formula & case & theory & remark & result \\
\hline
methylated amorphous SiO$_2$ with 2.8 Si-CH$_3$/nm² and 1.4 OH/nm² (model of SiOCH) & tricarbonyl(trimethylenemethane)ruthenium adsorbed on a full inhibitor layer of butanoic acid (bound by nPrCOOH + OH* → C4H7O2* + H2O; 0.7 per nm²), 1.45 nm² periodic slab, gas held at 10 Pa & transition-state theory on r2SCAN+rVV10 & not checked against measurements; one patch of a glass that a learned potential made; the slab may have a lower form; with estimated vibrations & log10(θ) at adsorption-desorption equilibrium for the intact molecule, 250 °C, reactions ignored -9.0 \\
amorphous InGaZnO4 of low density (5.53 g/cm³) & O atom (neighbours Ga at 1.90 Å (which has 4 O), Ga at 1.94 Å (5 O), Zn at 2.12 Å (5 O), In at 2.17 Å (6 O)), defect-free, quenched sample 5 & HSE06 ΔSCF on r2SCAN geometries & not checked against measurements; a learned potential made the glass & O 1s BE shift vs. mean O BE of the defect-free film 0.11 eV \\
Si & Re$_\text{i}$, charge state -1, S = 1, approximately T$_d$ symmetry & HSE & sensitive to the k-mesh & sum of Re atomic spin populations 0.60 electrons; sum of Si atomic spin populations 1.40 electrons \\
SiH$_2$CH$_3$* → CH$_3$* + SiH$_2$* on Ru(0001) & - & harmonic transition-state theory on optB88-vdW//rev-vdW-DF2 & the same calculation in rev-vdW-DF2 missed its lab check on barriers; the barrier may be far too high, as the path may not begin at the reactant's lowest pose & log10 of the reverse rate constant in s⁻¹ at 300 °C, per site at unit coverages 7.1 \\
bare W(110) versus 4H-SiC(0001), with one H on each top Si atom & initial uptake of tetrakis(dimethylamido)hafnium after the inhibitor aniline (100 Pa; a full layer wherever it stays), precursor pressure of 10 Pa & transition-state theory on optB88-vdW//r2SCAN+rVV10 (no better than guessing on published processes) & r2SCAN+rVV10 missed its lab check on sticking probabilities; first steps on ideal surfaces, not a film's selectivity; this approach missed its lab check on selectivity; uptake on H-terminated SiC is rough; uptake on W(110) is rough & log10 of the uptake rate on W(110) over that on H-terminated SiC (150 °C) 8.2; log10 of the uptake rate on W(110) over that on H-terminated SiC (250 °C) 6.4; log10 of the uptake rate on W(110) over that on H-terminated SiC (350 °C) 5.1 \\
C6H6 adsorbed on Al-terminated γ-TiAl(110) & - & detailed balance with unit sticking on rev-vdW-DF2 & this method missed its lab check on binding energies & base-10 logarithm of the desorption rate constant in s⁻¹ at 200 °C 10.5; base-10 logarithm of the desorption rate constant in s⁻¹ at 300 °C 11.2; base-10 logarithm of the desorption rate constant in s⁻¹ at 400 °C 11.6 \\
OH-terminated amorphous HfO$_2$ (6.7 OH nm⁻²) & reaction O-H* + Ru(tmm)(CO)3 → O-Ru(CO)3(tmm·H)* (Ru(tmm)(CO)3 = tricarbonyl(trimethylenemethane)ruthenium) at a full inhibitor layer of trimethoxy(propyl)silane (bound by Si(nPr)(OMe)3 + H* → SiC5H13O2* + CH4O; 2.5 per nm²), 1.19 nm² periodic slab, gas held at 10 Pa & transition-state theory on rev-vdW-DF2//r2SCAN+rVV10 & not checked against measurements; from a constrained structure, not a true saddle; one patch of a glass that a learned potential made; the final products' energy is unknown; with estimated vibrations & log10 of the net rate per site in s⁻¹ at 150 °C, for this reaction in the absence of competing ones -41.6; log10 of the net rate per site in s⁻¹ at 250 °C, for this reaction in the absence of competing ones -34.0; log10 of the net rate per site in s⁻¹ at 350 °C, for this reaction in the absence of competing ones -28.8 \\
the gas-phase dissociative ionization e⁻ + MnOF → MnO + F⁺ + 2 e⁻ & - & r2SCAN-D4//ωB97X-D3(BJ) & not checked against measurements & 0 K thermochemical limit for the reaction 22.15 eV \\
gas-phase electron-impact dissociative ionization NbOCl + e⁻ → Cl⁺ + NbO + 2e⁻ & - & r2SCAN-D4//ωB97X-D3(BJ) & not checked against measurements & 0 K thermochemical limit for the reaction 17.55 eV \\
missing O atom near the interface of amorphous Al$_2$O$_3$ with amorphous In$_3$GaZn$_2$O$_8$ & 6.6 Å into the amorphous In3GaZn2O8 from interface 2, total charge +2, reaction: H in the O vacancy + H on a nearby anion → the vacancy + H2 & r2SCAN + transition-state theory with a kT/h prefactor & one path at one site in one model; not checked against measurements & base-10 logarithm of the zero-point-corrected forward rate in s⁻¹ at 125 °C -2.2; base-10 logarithm of the zero-point-corrected forward rate in s⁻¹ at 400 °C 4.2 \\
3-layer stack of InSe in AbbA BccB CbbC stacking & stacking written from the bottom layer up, anion sites capitalized & HSE06 on r2SCAN+rVV10 geometries & not checked against measurements & computed band gap 1.64 eV \\
Ge & V$_\text{Ge}$-F$_\text{i}$ pair, at the measured lattice, charge -2, spin 1/2, about C1 symmetry, nucleus: Ge with 3 Ge at 2.46 to 2.52 Å and 1 F at 2.60 Å, with the most spin & HSE & probably depends on the cell's size; sensitive to the k-mesh & N↑ − N↓ in the atom's Voronoi cell 0.224 electrons; PAW-sphere s spin population of the atom 0.063 electrons; integrated p spin density inside the atomic PAW sphere 0.091 electrons \\
pristine Cu(111) & reaction [C2H3O2]* + AlMe3 → Me* + [C2H3O2]AlMe2* (AlMe3 = trimethylaluminium) at a full inhibitor layer of acetic acid (bound by AcOH → C2H3O2* + ½ H2; 6.7 per nm²), less one molecule per cell,, 1.48 nm² periodic slab, gas held at 10 Pa & transition-state theory on optB88-vdW//r2SCAN+rVV10 & not checked against measurements; with estimated vibrations & log10 of the net rate per site in s⁻¹ at 150 °C, for this reaction in the absence of competing ones 3.3; log10 of the net rate per site in s⁻¹ at 250 °C, for this reaction in the absence of competing ones 2.7; log10 of the net rate per site in s⁻¹ at 350 °C, for this reaction in the absence of competing ones 2.3 \\
amorphous In-Ga-Zn oxide (In:Ga:Zn = 1:2:1) & In atom (bonded to 5 O at 2.05 to 2.29 Å), defect-free, quenched sample 4 & r²SCAN & such values missed their lab check, which had only other elements; a learned potential made the glass & ¹¹⁵In nuclear quadrupole coupling constant (C_Q) 119 MHz; EFG asymmetry parameter η 0.60 \\
cyclo[CH2CH2CH2CHCH] adsorbed on Mo(321) & - & r2SCAN+rVV10//rev-vdW-DF2 & the same calculation in rev-vdW-DF2 missed its lab check & adsorption energy (negative values indicate binding) -2.18 eV; ΔE$_f$ [CH$_4$(g)/H$_2$(g) reference] 3.24 eV \\